Computed values

Q: What does PBE0-D3(BJ) on r2SCAN+rVV10 geometries give for the reaction Si-O + HCl → Si-Cl + H-O of one molecule with one Si-O bond in low-density a-SiO2 (at one 1.62 Å bond picked for a low transition state, with the attacked Si bonded to 4 O, and the leaving O to 2 Si at an angle of 129° to the bond) (remark: the glass is a bond-switching model; the attacked bond doesn't fully break)?
A: The calculated E_LUMO − E_HOMO at Γ for the TS cell is 7.27 eV and the calculated Eg(Γ) of the product cell is 7.23 eV.

Task: estimate the rev-vdW-DF2 result for an ordered monolayer of the alkene C10H20 (Si-H* + R-CH=CH2 → Si-CH2CH2R*, R = octyl) on (110)-oriented silicon passivated with one hydrogen atom on each topmost atom (3.19 molecules per nm², 2 per cell) (remark: this kind of calculation missed its lab check).
Answer: monolayer thickness d between the uppermost atoms of the uncoated substrate and of the molecules, neglecting H 8.9 angstrom

Q: What does r2SCAN meta-GGA give for interstitial O near the interface of HfO2 on Si(001) (0.9 Å into the Si from interface 2, the lower (001) face of Si against HfO2, bonded to 2 Si at charge 0, bonded to 2 Si at charge -2) (remark: one site in one model; one charge is only metastable; the defect moves or rebonds away from this site; the same calculation in HSE06 missed its lab check)?
A: The E(0/-2) − EV, with EV of Si is 1.27 eV.

Q: What does r2SCAN-D4/SMD//B3LYP-D4 give for the cleavage of the Si–O bond by aqueous HF2⁻ in the Si(OH)2F-OSiH3 cluster model of SiO2 (1 further explicit water, etchant at 1 mol/L, associative path) (remark: this method missed its lab check; the change with temperature is unreliable; with so few waters the barrier may be far off)?
A: The log10 of the pseudo-first-order Eyring rate constant per bond in s⁻¹ at 80 °C and 1 mol/L etchant is 7.6.

Task: estimate the r2SCAN on HSE06 geometries result for the vacancy-Mg pair (V_O–Mg_Ti) in rutile (titanium dioxide) (charge +1, spin 1/2, about C1 symmetry, nucleus: O with 3 Ti at 1.92 to 2.10 Å, 2.59 Å from the atom with the most spin) (remark: this charge is never the stable one).
Answer: integrated spin magnetization in the atom's Voronoi volume 0.064 electrons

Q: What does LC-ωPBE-D3(BJ)/SMD//B3LYP-D4 with no outer waters and a literature proton hydration energy give for the aqueous half-reaction [Cu(C6H12NO4)(H2O)2]⁺ + e⁻ ⇌ [Cu(C6H12NO4)(H2O)] + H2O (ligand, in any protonation state: bicinate) (remark: the same calculation in ωB97M-V/SMD missed its lab check; the method's mean absolute error on like measurements is 0.44 V)?
A: The E°_red (vs. SHE) is 0.02 V.

Q: What does r2SCAN ΔSCF give for an O atom (neighbours Ga at 1.93 Å (which has 5 O), In at 2.05 Å (5 O), In at 2.15 Å (5 O); 2.51 Å from the defect) at an O vacancy with one H 2.5 Å away (charge -1; as H on metal; the missing O was bonded to 2 In, 1 Ga and 1 Zn; the metals nearest to the vacant site are In at 1.6 Å, Ga at 1.7 Å, Zn at 2.3 Å, In at 2.6 Å and In at 3.5 Å) in amorphous In-Ga-Zn oxide (In:Ga:Zn = 2:3:1) (remark: not checked against measurements; a learned potential made the glass; metals trap two of the electrons, and in HSE06 such forms are almost never as stable as charge +1; without the cell's charged background, about 0.2 eV higher per unit of positive charge)?
A: The O 1s core-level shift (CLS) from the mean O binding energy in the pristine film is -0.87 eV.

Q: What does r2SCAN-D4//ωB97X-D3(BJ) give for the gas-phase dissociative ionization e⁻ + NbCl5(NHMe2) → NbCl4(NHMe2)⁺ + Cl + 2 e⁻ (remark: not checked against measurements)?
A: The 0 K thermochemical threshold energy is 10.14 eV.